crystal  symmetry  theory  result
La2IrPdP2O2  P-4m2, #115  r²SCAN  mean Bader basin volume V_Bader of La 19.4 Å^3; mean Bader basin volume V_Bader of Ir 20.2 Å^3; mean Bader basin volume V_Bader of Pd 16.9 Å^3; mean Bader basin volume V_Bader of P 19.7 Å^3; mean Bader basin volume V_Bader of O 13.5 Å^3
Ba3ZnPu2O9  P-3m1, #164  r²SCAN  volume per atom 15.3 Å³/atom
Y2BiGaS6  P21/m, #11  r²SCAN+rVV10  EFG Vzz (Bi) -16.8 ×10²¹ V/m²; asymmetry parameter η of the Bi EFG tensor 0.97; modulus of the bismuth nuclear quadrupole coupling e²Qq/h 172 MHz; maximum bismuth nuclear quadrupole resonance (NQR) frequency 26.3 MHz; EFG Vzz (Ga) 3.89 ×10²¹ V/m²; asymmetry parameter η of the Ga EFG tensor 0.77
BaYbAgS3  C2/m, #12  HSE  calculated bandgap 0.92 eV
Sc3Mg2Ir  Cmmm, #65  r²SCAN  volume per atom 20.6 Å³/atom
Nb2VCo9  P4/mmm, #123  r²SCAN  partial DOS of Nb 4d states at EF per eV and Nb atom 0.11; partial DOS of V 3d states at EF per eV and V atom 0.23; partial DOS of Co 3d states at EF per eV and Co atom 0.64
LiPaPN  P4/nmm, #129  HSE  calculated minimum direct band gap 0.58 eV; calculated band gap with SOC 0.40 eV; calculated SOC-corrected minimum direct gap 0.47 eV
Ac3Cu2GaO9  P-3m1, #164  r²SCAN  abs(m_spin) on Cu (SOC) 0.78 Bohr magnetons
Rb2NaAlCl6  Fm-3m, #225  r²SCAN with spin–orbit coupling  split-off energy Δso 0.067 eV; spin-splitting energy ΔE (VB) 0.00 meV; linear-in-k valence-band spin-splitting parameter 0.00 eV Å; conduction-band spin splitting Δc 0.00 meV; conduction-band spin-splitting coefficient α 0.00 eV Å
C8H12IN3  P-1, #2  r²SCAN+rVV10  mean Bader charge on carbon atoms 0.45 e; mean Bader charge on hydrogen atoms 0.10 e; mean Bader charge on nitrogen atoms -1.34 e; mean Bader charge on iodine atoms -0.75 e
K2LaSmSe4  P2/m, #10  r²SCAN+rVV10  volume per atom 30.7 Å³/atom
Ti2TaNb8  C2/m  r²SCAN  stiffness coefficient c46 -7.6 GPa
monoclinic NbTe2  C2/m  r²SCAN+rVV10  resistivity–mean free path product along the worst axis 104 ×10⁻¹⁶ Ω m²
BaPt2CuZn4  R-3m, #166  r²SCAN  mean Bader charge on barium atoms 1.18 e; mean Bader charge on platinum atoms -1.19 e; mean Bader charge on copper atoms 0.10 e; mean Bader charge on zinc atoms 0.27 e
FeOF (iron oxyfluoride)  P21, #4  r²SCAN+U  magnetization M 0.00 μ_B/atom
BaPd2AuP  P4/nmm  r²SCAN  electron occupation of the 5p subshell per barium atom 6.0; DOS-weighted average of E − EF over occupied Ba 5p states -13.47 eV; electron occupation of the 4d subshell per palladium atom 9.4; DOS-weighted average of E − EF over occupied Pd 4d states -2.75 eV; electron occupation of the 5d subshell per gold atom 9.7; DOS-weighted average of E − EF over occupied Au 5d states -4.99 eV